Simulation summary

[HSE06-D3(BJ)//r²SCAN+rVV10] clean InAs(001)-β2(2×4), neutral P atom on As's site, 2.96 nm² cell (remark: r2SCAN+rVV10 missed its lab check): ΔE_seg(7→1), negative = favourable = 0.18 eV, segregation energy from the seventh atomic layer to the third atomic layer (a fourfold site) (negative if favourable) = -0.08 eV, segregation energy from the seventh atomic layer to the third atomic layer (a threefold site next to one anion) (negative if favourable) = 0.20 eV, E_seg(L7→L5), negative for favourable segregation = -0.04 eV
[r²SCAN] a-InGaZnO (In:Ga:Zn = 5:1:6), Zn atom (bonded to 5 O; 3.08 Å from the defect) at interstitial H (charge +1; as a hydroxyl; nearest metals Zn at 2.4 Å, In at 2.5 Å, In at 2.6 Å, In at 2.7 Å and In at 3.0 Å) (remark: such values missed their lab check; a learned potential made the glass; the structure isn't a minimum in HSE06): nuclear quadrupole coupling constant C_Q of ⁶⁷Zn = -15.3 MHz, quadrupole asymmetry parameter η = 0.83